First-principles data

TaMoRhPt [Pmmm]
functional: SCAN+rVV10
D(E) averaged from about 0.2 eV below to about 0.2 eV above EF: 0.416 states/eV per atom
mean carrier speed at the Fermi energy: 6.931 10⁵ m/s

MgZn2O3 [P3m1]
functional: PET-OMAD-S+D3(BJ) (machine-learned potential)
Tr(κL)/3 at room temperature: 32.95 W/m-K
lattice contribution to the thermal conductivity normal to the c axis at room temperature: 36.19 W/m-K
c-axis κ_lat at room temperature: 26.47 W/m-K
average lattice thermal conductivity of the isotopically pure crystal at room temperature: 35.50 W/m-K